*HCHO → *HCO + *H over Ni(111) by r2SCAN+rVV10//rev-vdW-DF2 (remark: not checked against measurements) => ΔEr (each adsorbed species calculated separately) -0.24 eV
bare TiN(100), ordered monolayer of the alkyne C6H10 (R-C≡CH → RCC* + ½ H2, R = butyl), 4.48 molecules per nm², 2 per cell by rev-vdW-DF2 (remark: this kind of calculation missed its lab check; such changes were mostly too negative) => WF shift vs. uncoated substrate 0.85 eV
AlFI2(a) → AlI2(a) + F(a) on RhAl(110)-Al/Rh by RPBE//rev-vdW-DF2 (remark: only an estimate, as no saddle converged) => ETS relative to the gas-phase reactant -0.80 eV
ferroelectric LiNbO3 [R3c, no. 161], La incorporated on the Nb sublattice by G₀W₀@r2SCAN + r2SCAN relaxation energies (remark: less sure for a partly filled d or f shell; an unsure finite-size correction; the host's gap is unsure; not converged with the cell's size; not checked against measurements) => transition level (4+/2+) above Ev 1.08 eV
zincblende AlSb, Mo incorporated on the Al sublattice by r2SCAN+rVV10 (remark: the spin is unsure) => number of singly occupied orbitals in the +1 charge state 2, number of singly occupied orbitals in the 0 charge state 3, number of singly occupied orbitals in the -2 charge state 1, Mo local moment for q = +1 (PAW sphere) 1.93 μB, Mo local moment for q = 0 (PAW sphere) 2.45 μB, Mo local moment for q = -2 (PAW sphere) 0.84 μB
polar orthorhombic Hf0.5Zr0.5O2 (space group 29) with cation-site Be at 6.25% and compensating O vacancies on 3.12% of the O sublattice, stress-free, Hf15Zr15Be2O62 SQS supercell, one configuration by r2SCAN (remark: not checked against measurements) => arithmetic mean of the Voigt and Reuss bulk moduli 198 GPa, shear modulus (Voigt–Reuss–Hill average) 90 GPa
reaction Ru(CH2CHCHCH)(PhEt)* → Ru(PhEt)* + CH2CHCHCH* on Ru(10-15), PhEt: ethylbenzene by optB88-vdW//rev-vdW-DF2 (remark: the same calculation in rev-vdW-DF2 missed its lab check) => transition-state energy relative to the adsorbed reactant 0.42 eV
MoF6 on an initially clean (010) face of NiSi, orthorhombic Pnma cell, shortest axis b, coverage 0.89 × 10¹⁴ cm⁻², molecular state by rev-vdW-DF2 (remark: may include a relaxation of the slab itself; partly dissociated, with a bond stretched by over 18%; the thin slab distorts; the surface is metastable, as it has a lower form; at best metastable, as a reacted form is lower in r2SCAN+rVV10) => closest bonding distance of adsorbate F to surface Si 1.71 Å
B1 MgO, B interstitial, charge state +3, free-carrier scattering neglected, defect concentration 1 × 10²⁰ cm⁻³ by PBEsol (partly with r2SCAN force constants) + T-matrix and Boltzmann transport (remark: the same calculation in r2SCAN missed its lab check on dopants that give free carriers; the defect's scattering is probably a little low) => lattice thermal conductivity κL at room temperature with the defect modeled as a massless force-constant perturbation 35.4 W/m-K
cubic Ir [Fm-3m, no. 225], substitutional Si impurity by LAK + defect scattering theory => specific residual resistivity (dilute limit) 4.11 μΩ cm per at.%
bare W(110), reaction HfCp(NMe2)3 → Hf(C5H5)(NMe2)2* + NMe2* (HfCp(NMe2)3 = (cyclopentadienyl)tris(dimethylamido)hafnium) at a full inhibitor layer of ethanethiol (bound by EtSH → C2H5S* + ½ H2; 6.1 per nm²), 1.48 nm² cell, gas at 10 Pa by transition-state theory on optB88-vdW//r2SCAN+rVV10 (remark: not checked against measurements; from a constrained structure, not a true saddle; the final products' energy is unknown; with estimated vibrations) => log10 of the net rate per site in s⁻¹ at 150 °C, ignoring competing reactions -68.1, log10 of the net rate per site in s⁻¹ at 250 °C, ignoring competing reactions -56.5, log10 of the net rate per site in s⁻¹ at 350 °C, ignoring competing reactions -48.5
gas-phase dissociative ionization e⁻ + SiCl2(OSiMe3) → SiCl2⁺ + OSiMe3 + 2 e⁻ by r2SCAN-D4//ωB97X-D3(BJ) (remark: not checked against measurements) => 0 K thermochemical limit for the reaction 13.30 eV